| compound | space group | system | functional | remark | result |
|---|---|---|---|---|---|
| SiO₂(101) (α-cristobalite, 4.9 single silanols/nm²) | - | loss peak (mostly the O-H stretch of hydrogen-bonded OH bonded to Si) in the infrared difference spectrum (after less before, reacting groups only, field normal to the surface, 20 cm-1 line width) of the step O-MoCl3(OH)* + H2O → O-MoCl2(OH)2* + HCl (earlier: MoCl5 binds at O-H and loses Cl as HCl, then H2O replaces the grafted group's Cl with OH, releasing HCl), 1.6 nm² cell | r²SCAN+rVV10 | such values missed their lab check in r2SCAN+rVV10; the product may have lower forms | harmonic vibrational frequency 3649 cm-1 |
| a-InGaZnO₄ cooled at a rate of 270 × 10¹² K/s | - | Ga atom (bonded to 4 O; 3.21 Å from the defect) at interstitial H (charge +1; as a hydroxyl; nearest metals Zn at 2.6 Å, In at 2.6 Å, In at 2.7 Å, Zn at 2.9 Å and Ga at 3.2 Å) | HSE06 on r²SCAN geometries | such values missed their lab check; a learned potential made the glass; includes a lasting rearrangement of the glass | NQCC C_Q for Ga-71 12.1 MHz |
| diamond(001)-2×1 with H on all other surface sites | - | reaction H(g) + Cl* → HCl(g) (abstraction by a radical) at a surface C atom, a neighbouring C bears H, 1.01 nm² cell | ωB97M-V//r²SCAN+rVV10 | not checked against measurements | adsorption energy of the reactant before it reacts (negative values mean binding) 0.04 eV; reaction energy ΔE, separated reactants → separated products -0.48 eV; product-complex energy relative to the separated reactants (products adsorbed, not yet desorbed) -0.67 eV; desorption energy E_des (gaseous product) 0.19 eV |
| amorphous In-Zn oxide (In:Zn = 1:5) | - | O atom (bonded to 3 In and 1 Zn; 2.44 Å from the defect) at an O vacancy (charge +2; the missing O was bonded to 2 In and 2 Zn; nearest metals Zn at 2.3 Å, Zn at 2.4 Å, In at 2.4 Å, In at 2.7 Å and Zn at 2.9 Å) | LAK on r²SCAN geometries | such values missed their lab check; a learned potential made the glass | ¹⁷O quadrupolar coupling constant C_Q -2.46 MHz |
| Ruddlesden-Popper Sr4Ti3O10 with 2 K for Sr and 2 Ta for Ti in 2 formula units | - | lowest arrangement found, stress-free, space group C2 | HSE06 on r²SCAN+rVV10 geometries | not checked against measurements; the Ruddlesden-Popper cell can't hold tilts that may lower it | calculated electronic band gap 3.63 eV |
| amorphous Ga-Zn oxide (Ga:Zn = 2:1) | - | Ga atom (bonded to 4 O at 1.79 to 1.88 Å) (the lower in coupling of 2 such), defect-free, quenched sample 4 | HSE06 on r²SCAN geometries | such values missed their lab check; a learned potential made the glass | NQCC C_Q for Ga-71 -20.9 MHz |
| clean Pd(111) surface | - | C atom (bonded to 3 H and O) of intact adsorbed MeOH, coverage 0.95 per nm² | r²SCAN ΔSCF on r²SCAN+rVV10 geometries | not checked against measurements | core-level C 1s binding-energy shift (relative to C bonded to 3 H and O in gaseous MeOH, after adding the adsorbate-free surface's work function) -1.31 eV; initial-state part of the C 1s shift (relative to C bonded to 3 H and O in gaseous MeOH, after adding the adsorbate-free surface's work function) 1.24 eV; final-state (screening) part of the C 1s shift (relative to C bonded to 3 H and O in gaseous MeOH, after adding the adsorbate-free surface's work function) -2.55 eV |
| wurtzite GaN | P63mc | interstitial Au, charge 0, spin 1/2, about C1 symmetry, nucleus: N with 4 Ga at 1.90 to 1.96 Å, 1.9 Å from the atom with the most spin | r²SCAN on HSE06 geometries | - | quadrupolar coupling constant CQ for nitrogen-14 -1.19 MHz; net spin within the atom's Voronoi cell 0.071 electrons |
| Si(111) surface with each topmost Si atom bonded to one H atom | - | etch step (*Si)2SiI2 → the surface without it + SiI2(g) (SiI2 leaving; once the site has reacted with 1 HI), 1.15 nm² cell | RPBE//r²SCAN+rVV10 | r2SCAN+rVV10 missed its lab check on barriers; the product is barely a minimum; the saddle may be that of another motion | energy barrier for the back reaction from the adsorbed product complex -0.05 eV |
| Ru1 Si1 | Pm3̄m, #221 | W interstitial | r²SCAN | not checked against measurements; it pushes an atom of Si off its site | heat of solution of W from bulk tungsten 8.40 eV |
| transition state of the gas-phase protolysis Ti(N(CH3)2)3Cp + HI → Ti(N(CH3)2)2CpI + HN(CH3)2 | - | singlet path, step 2 of 2 | ωB97X-D3(BJ) | - | distance between the H and N atoms that become bonded in the reaction 1.01 Å; H–N Mayer BO (bond made in the reaction) 0.93 |
| a-InGaO (In:Ga = 1:2) | - | O atom (bonded to 3 In and 1 Ga; 3.26 Å from the defect) at an O vacancy holding two H (charge +2; as one H on metal and a hydroxyl; the missing O was bonded to 2 In and 1 Ga; nearest metals Ga at 1.9 Å, In at 2.3 Å, In at 2.4 Å, In at 3.4 Å and Ga at 3.5 Å) | r²SCAN | not checked against measurements; a learned potential made the glass; includes a lasting rearrangement of the glass; without the cell's charged background, about 0.2 eV higher per unit of positive charge; with the core hole its sign may differ | initial-state O 1s core-level shift (CLS) from the mean O binding energy in the defect-free film 0.22 eV; change in the atom's initial-state O 1s binding energy on introducing the defect 0.00 eV |
| bond cleavage in SiI₃CH₃* yielding CH₃* and SiI₃* on a hexagonal MoSi₂(101̄1) surface terminated by Si atoms | - | - | r²SCAN+rVV10//rev-vdW-DF2 | not checked against measurements; the surface itself rearranges; an adsorbate has partly split | ΔE_rxn (species adsorbed separately) -1.06 eV |
| monoclinic HfO₂ | P2₁/c, #14 | complex of Nb at the Hf position and a native O interstitial, charge 0, spin 1/2, about C1 symmetry, nucleus: Hf with 8 O at 2.04 to 2.36 Å, 2.18 Å from the atom with the most spin | PBEsol on HSE06 geometries | this charge is never the stable one; the isotropic part lacks core polarization | ¹⁷⁷Hf Fermi contact hyperfine interaction -16.6 MHz; axial part (A∥ − A_iso)/2 of the ¹⁷⁷Hf hyperfine tensor -0.51 MHz |
| clean Ta(110) surface | - | Si atom (in ClSi; bonded to Cl, and to 4 Ta of the surface) of reacted SiCl4 (split into ClSi (on Ta) and 3 × Cl (on Ta)), coverage 0.81 per nm² | PBEsol ΔSCF on r²SCAN+rVV10 geometries | not checked against measurements; other products may be lower | shift in Si 2p3/2 core ionisation energy (binding energy plus adsorbate-free surface work function) relative to silicon attached to 4 Cl in SiCl₄ gas -5.96 eV |
| 4H-SiC | P6₃mc, #186 | complex of F at the C position and vanadium at the Si position, 4H polytype, charge +2, spin 1, on the hexagonal site of C and the quasi-cubic site of Si, about C1 symmetry, nucleus: Si with 4 C at 1.85 to 1.91 Å, 3.1 Å from the atom with the most spin, mean of 2 alike | r²SCAN on HSE06 geometries | the isotropic part lacks core polarization | ²⁹Si a_iso -15.7 MHz; axial component b of the ²⁹Si hyperfine tensor (A∥ = a + 2b) -0.89 MHz |
| N1 Zr1 | Fm3̄m, #225 | in uniaxial strain normal to (111), lateral lattice held | r²SCAN | past the first instability in r2SCAN | in-plane normal stress component parallel to [11̄0] at the stress maximum (positive if tensile) 11.5 GPa; in-plane normal stress σ ⊥ [11̄0] at σ_max (+ for tension) 11.5 GPa; minimum Zr–N distance at maximum stress among atoms that are neighbors in the unstrained crystal 2.68 Å; d_max(Zr–N) at peak stress over pairs that are neighbors at zero strain 2.68 Å |
| Al7 B1 N8 | Cm, #8 | Ta interstitial, an ordered alloy | DD-RSH-CAM | a lower state may be missing; the guest may have taken a host atom's site; spin-orbit coupling matters here, and is left out; less sure for a partly filled d or f shell; an unsure finite-size correction; this method missed its lab check | (+5/+3) charge transition level above the VBM 1.30 eV; (+5/+3) charge transition level below the CBM 4.60 eV |
| hafnon (HfSiO₄) | - | complex of P at the Si position and Ti at the Hf position, charge +1, atom: P with 4 O at 1.53 to 1.55 Å, part of the defect | PBEsol ΔSCF on r²SCAN geometries | such values missed their lab check, which had only other elements | P 2p binding energy minus that of phosphorus substituting for silicon in charge state +1 -0.20 eV |
| non-crystalline Al₂O₃ carrying 7.2 OH per nm² of surface | - | C atom (in C2H6In; bonded to 3 H and In; C-In 2.14 Å) of the adsorbed product of the step O-H* + InMe3 → O-InMe2* + CH4, coverage 0.90 per nm² | HSE06 ΔSCF on r²SCAN+rVV10 geometries | its lab check passed, but had no case like this; one small patch, and a learned potential made the glass; the surface is metastable, as it has a lower form; the product may have lower forms | EB(C 1s) (adsorbate-free surface E_vac = 0, calibrated to one experimental line) 288.87 eV |
| the reaction Si3H8* → SiH3SiH2* + SiH3* on Si-terminated Mo3Si(110) precovered with 3.7 PF3 per nm² | - | 1.35 nm² cell | optB88-vdW//rev-vdW-DF2 | not checked against measurements; the layer rearranges into a higher form than its reference, and a lower one may exist | ΔE_rxn (species adsorbed separately) -0.39 eV |
| (0001) face of β-Si₃N₄ carrying 6.0 Si–H and 6.0 NH per nm² | - | etch step (*N)2(*NH)SiH + HF(g) → (*N)(*NH)SiHF + *NH (HF breaking the Si-N back bond (to *N)), 1.50 nm² cell | r²SCAN+rVV10 | this method missed its lab check on barriers | Ea (from the adsorbed state) 0.94 eV; transition-state energy relative to the separated reactants 0.42 eV; activation energy of the reverse reaction 0.51 eV |
| gas-phase conversion of YCl₃ to Y(HCOO)Cl₂ via protonolysis by HCOOH with release of HCl | - | - | CCSD(T)//ωB97X-D3(BJ) | the same calculation in ωB97M-V missed its lab check on activation energies; the saddle lies below the separated products; its basis overbinds saddles with such heavy atoms, so the barrier is probably too low | ΔH‡(298 K) relative to separated reactants on the singlet surface -81.8 kJ mol⁻¹ |
| borosilicate glass (BSG) with 4 B atoms per 15 Si atoms (Si₃₀B₈O₇₂ cell) | - | reaction Si-O + NH3 → Si-NH2 + H-O of one molecule with one Si-O bond, at one 1.61 Å bond picked as typical, with the attacked Si bonded to 4 O, and the leaving O to 2 Si at an angle of 153° to the bond | PBE0-D3(BJ) on r²SCAN+rVV10 geometries | the glass is a bond-switching model | calculated band gap at Γ of the host cell before the molecule is added 8.25 eV; calculated Γ-point band gap of the supercell in the pre-reaction complex 7.92 eV; calculated Γ-point band gap of the cell at the transition state 7.51 eV; calculated product-state energy gap of the cell at the Gamma point 7.52 eV |
| V_Ge near the SiO₂/Si₀.₂₅Ge₀.₇₅(001) interface (Si₀.₂₅Ge₀.₇₅ strain-relaxed) | - | 4.7 Å into the Si0.25Ge0.75 from interface 2, at a site bonded to 3 Ge + 1 Si | HSE | one site in one model | spin-only total magnetic moment of the supercell, charge state -1 1 μ_B; nearest Ge–Ge spacing across the vacancy for q = -1 3.21 Å; maximum Hirshfeld spin moment on a single atom (Ge), charge state -1 0.41 μ_B |
| bare Mo(110) | - | one impact of a neutral 25 eV Xe atom, incident along the normal, on a line that passes 0.87 Å from Mo at the top and 0.84 Å from Mo 2.1 Å below the top, slab at 0 K, at the moment of the greatest force on the projectile | RPBE on r²SCAN geometries | not checked against measurements; one trajectory, not a mean | potential energy relative to the slab at rest and the projectile at infinity 11.02 eV |
| a-InZnO (In:Zn = 5:1) | - | O atom (bonded to 3 In and 1 Zn; 3.09 Å from the defect) at an O vacancy (charge 0; the missing O was bonded to 4 In; nearest metals In at 1.9 Å, In at 2.3 Å, In at 2.5 Å, In at 2.7 Å and Zn at 3.1 Å) | HSE06 on r²SCAN geometries | such values missed their lab check; a learned potential made the glass; it may ionize in a larger cell | ¹⁷O quadrupolar coupling constant C_Q -2.15 MHz |
| amorphous In-Ga-Zn oxide (In:Ga:Zn = 5:1:6) | - | Zn atom (bonded to 4 O; 3.76 Å from the defect) at an O vacancy holding one H (charge -1; as H on metal; the missing O was bonded to 2 In and 2 Zn; nearest metals Zn at 1.8 Å, In at 1.9 Å, In at 1.9 Å, Zn at 2.5 Å and Zn at 3.1 Å) | r²SCAN | such values missed their lab check; a learned potential made the glass; the structure isn't a minimum in HSE06; metals trap two of the electrons, and in HSE06 such forms are almost never as stable as charge +1 | ⁶⁷Zn C_Q 20.9 MHz; EFG asymmetry parameter η 0.20 |
| arsenic vacancy near the interface of (110)-oriented In₀.₅Ga₀.₅As with Al₂O₃ | - | 9.1 Å into the In0.5Ga0.5As from interface 2, the lower (110) face of In0.5Ga0.5As against Al2O3, at a site bonded to 2 Ga + 2 In | HSE | one site in one model; one charge is only metastable; the defect moves or rebonds away from this site; this method missed its lab check; includes rebonding | mass-weighted displacement ΔQ between charge states -1 and -3 19.9 amu^½ Å |
| Hf | P6₃/mmc, #194 | Be interstitial migration | r²SCAN | not checked against measurements | highest saddle-point energy along the Be diffusion path relative to bulk Be 2.65 eV |
| wurtzite CdSe | P63mc | interstitial F | DD-RSH-CAM | - | shortest F–Cd bond length, q = +1 2.21 Å |
| tetragonal SrTiO₃ | I4/mcm, #140 | Al at the Ti position, net spin 2 μB at charge +1 and 1 μB at charge 0 | HISS | one charge is never the lowest (negative U); depends on the cell's size; may include a distortion of the host itself; such values missed their lab check | Eem for electron capture at q = +1 (vertical, if radiative) 1.84 eV; optical ionization energy (vertical) for hole detrapping from charge +1 2.21 eV |